Formula; System; Method; Remark; Result
bare NiAl(110); Cl atom (bonded to Al and 2 Ni of the surface) of reacted GaCl3 (split into Cl2Ga (on Al and Ni) and Cl (on Al and Ni)), coverage 1.08 per nm²; r2SCAN on r2SCAN+rVV10 geometries; other products may be lower; "ground-state Bader charge of Cl -0.71 e; q_Bader(Cl) with the core hole (hole charge included) -0.14 e; extra electrons in the adsorbate's Bader volumes with the core hole relative to the ground state (overestimate of charge transfer) 0.49"
O-vacancy defect near the interface of an amorphous HfO₂ film on amorphous InGa₃Zn₂O₈; 5.5 Å into the amorphous HfO2 from interface 2, total charge 0, reaction: the O vacancy + H2 → 2 H on its cations; r2SCAN + harmonic transition-state theory; "one path at one site in one model; the H2 is bound to the site; may include a change elsewhere in the stack; more than one step, with one saddle converged; a lower spin state wasn't relaxed; only H's modes are counted; no tunnelling; not checked against measurements"; "kH/kD for the reverse reaction at 125 °C 2.4; kH/kD for the reverse reaction at 400 °C 1.8"
reaction Ru(EtCp)(dmpd)* + O* → Ru(cyclo[C(CHCH3)CHCHCHCH])(dmpd)* + OH* on Ru(10-11); dmpd: 2,4-dimethylpentadienyl; harmonic transition-state theory on RPBE//rev-vdW-DF2; close to its periodic image, so may depend on the cell's size; log10 of the reverse rate constant in s⁻¹ at 300 °C, per site at unit coverages -7.9
α-cristobalite SiO2(101) with 4.9 single silanols per nm²; etch step (*O)3SiF + HCl(g) → (*O)2SiClF + *OH (HCl breaking the Si-O back bond), 1.63 nm² cell; r2SCAN+rVV10; this method missed its lab check on barriers; "intrinsic activation energy (relative to the adsorbed reactant) 1.57 eV; transition state energy with respect to the separated reactants 1.09 eV; reverse barrier 0.32 eV"